Simulation summary

[r2SCAN+rVV10] substrate-free film of 5 cation planes cleaved parallel to (111) from a rhombohedral HfO2 crystal (R3), indexed on a 5.1 × 5.1 × 5.1 Å cell, with 2 H2O taken up on each face per 44 Å² cell, faces named by its polarization as cut (remark: not checked against measurements; the film left that phase as it relaxed, and what it became depends on the search): interlayer relaxation between cation layers 1 and 2 relative to the bulk (numbered from the positive polar surface) = 3.5 %, interlayer relaxation between cation layers 2 and 3 relative to the bulk (numbered from the positive polar surface) = 3.2 %, interlayer relaxation between cation layers 3 and 4 relative to the bulk (numbered from the positive polar surface) = 3.2 %, interlayer relaxation between cation layers 4 and 5 relative to the bulk (numbered from the positive polar surface) = 3.5 %
[r2SCAN+rVV10] isolated slab with 6 metal-atom layers built from bulk P42/nmc ZrO2 in the (001) orientation, indexed using lattice parameters 3.6, 3.6 and 5.2 Å, applied biaxial strain of +3%, nothing adsorbed, symmetry-restricted geometry (remark: this method missed its lab check; keeps its phase only while its symmetry is held): percentage change from bulk in the separation of cation layers 1 and 2 (labelled from the surface inwards, mean of upper and lower faces) = 1.4 %, percentage change from bulk in the separation of cation layers 2 and 3 (labelled from the surface inwards, mean of upper and lower faces) = 1.0 %, percentage change from bulk in the separation of cation layers 3 and 4 (labelled from the surface inwards, mean of upper and lower faces) = 0.7 %
[r2SCAN+rVV10] substrate-free Hf0.5Zr0.5O2 film with a thickness of 4 cation layers, cut parallel to the (010) plane of the polar Pca21 crystal, bare faces, alternately stacked Hf and Zr planes, polar direction parallel to c (remark: this method missed its lab check): percentage change from bulk in the separation of cation layers 1 and 2 (labelled from the surface inwards, mean of upper and lower faces) = -3.7 %, percentage change from bulk in the separation of cation layers 2 and 3 (labelled from the surface inwards, mean of upper and lower faces) = 0.5 %